DFT results

At the r2SCAN+rVV10 level, Ag7AuAlGeSb (Cm, No. 8) (remark: doubtful: it includes the strain energy of another functional's geometry) shows a mixing enthalpy with respect to Cm Ag7AuAl2Sb and Cm Ag7AuGe2Sb of 1.738 meV per atom.